crystal & space group & functional & spin polarisation of the current, negative for the minority spin [%] & root-mean-square Fermi velocity [10⁵ m/s] & lowest plasma frequency of any direction [eV] & resistivity times mean free path [10⁻¹⁶ Ω m²] & resistivity times mean free path, along the best axis [10⁻¹⁶ Ω m²] & highest plasma frequency of any direction [eV] \\
\hline
HoCCl & C2/m & r2SCAN+rVV10 & 0.0 & 7.43 & 0.41 & 23.6 & 12.6 & 5.70 \\